Calculated properties

EAM (force field) run on monoclinic Pd₈Fe₃ in C2/m finished: bulk modulus B = 198 GPa
r²SCAN run on tetragonal Sc₂Mg₄N in I4/mmm finished: bulk modulus B = 59 GPa
SevenNet-0 (machine-learned potential) run on hexagonal Pb₃S₂Te in P6₃mc (remark: doubtful: the cell is unstable against strain in DFT) finished: bulk modulus B = 29 GPa
GGA-PBEsol run on trigonal LuLi₂NaP₂ in P3̄m1 finished: bulk modulus B = 42 GPa
GGA-PBEsol run on tetragonal CoFe₂ in I4/mmm finished: bulk modulus B = 218 GPa
SevenNet-l3i5 (machine-learned potential) run on tetragonal Co₂Mg₂Ge in P4/mbm finished: bulk modulus B = 92 GPa
SevenNet-l3i5 (machine-learned potential) run on monoclinic Co₂CrSe₄ in C2/m finished: bulk modulus B = 80 GPa
GGA-PBEsol run on tetragonal NiPt₂Y in P4/mmm finished: bulk modulus B = 177 GPa
rVV10 run on Fe3PbTe2 in P63/mmc, on the lattice of Fe3GeTe2 finished: bulk modulus B = 77 GPa
PET-OMAD-S (machine-learned potential) run on tetragonal AgPd₂Sr₂ in P4/mbm finished: bulk modulus B = 54 GPa
PET-OMat-S (machine-learned potential) run on V12W2SiGe in Fm-3 finished: bulk modulus B = 195 GPa
MACE-MPA-0 (machine-learned potential) run on Sr2In2Bi in Cmmm (remark: doubtful: it relaxed to a cell whose proportions differ from the given one's by over 8%) finished: bulk modulus B = 29 GPa
GGA-PBEsol run on MgPdNiIn in F-43m finished: bulk modulus B = 123 GPa
PET-OMat-S (machine-learned potential) run on orthorhombic GaIn₄P₃As₂ in Imm2 finished: bulk modulus B = 56 GPa
r²SCAN run on rhombohedral Mo₂Ti₂Nb₃ in R3̄m finished: bulk modulus B = 174 GPa
r²SCAN run on tetragonal Al₃CoRu₂ in P4/mmm finished: bulk modulus B = 211 GPa
HSE run on γ-Ni₃Mo finished: bulk modulus B = 256 GPa
r²SCAN run on hexagonal Gd₂O₃ in P6₃/mmc finished: bulk modulus B = 137 GPa [experiment: Gd2O3 (C-type cubic, Ia-3): bulk modulus 134 GPa (B0' fixed at 4)]
PET-OMat-S (machine-learned potential) run on Nb2Rh in Fmmm finished: bulk modulus B = 193 GPa
SevenNet-l3i5 (machine-learned potential) run on rhombohedral La₅As₄Bi in R3̄m finished: bulk modulus B = 61 GPa
MACE-MPA-0 (machine-learned potential) run on rhombohedral Mg₆S₃Se₂Te in R3m finished: bulk modulus B = 49 GPa
DFT-LDA run on cubic AgTi in Pm3̄m finished: bulk modulus B = 136 GPa
MACE-MPA-0 (machine-learned potential) run on cubic Fe₂V in Fd3̄m finished: bulk modulus B = 145 GPa
GGA-PBEsol run on tetragonal Ag₄HfSc₅ in P4/mmm finished: bulk modulus B = 89 GPa
PET-OMat-S (machine-learned potential) run on tetragonal NiCs₂BrCl₅ in I4mm finished: bulk modulus B = 11 GPa
PET-OMat-S (machine-learned potential) run on orthorhombic PtNbTiSi₃ in Amm2 finished: bulk modulus B = 140 GPa
HSE run on monoclinic YBa₂SrTe₄ in P2/m, cell parameters taken from SrCa₂YTe₄ finished: bulk modulus B = 70 GPa
EAM (force field) run on orthorhombic Mo₅Ni in Cmmm finished: bulk modulus B = 213 GPa
GGA-PBEsol run on tetragonal NbNaRb₂O₄ in I4̄2m finished: bulk modulus B = 34 GPa
rVV10 run on V3Hf4Ga in Pmmm (remark: doubtful) finished: bulk modulus B = 113 GPa
GGA-PBEsol run on rhombohedral B₂AsSb in R3m finished: bulk modulus B = 119 GPa
MACE-MPA-0 (machine-learned potential) run on orthorhombic CoPtFe₅Mn in Amm2 finished: bulk modulus B = 178 GPa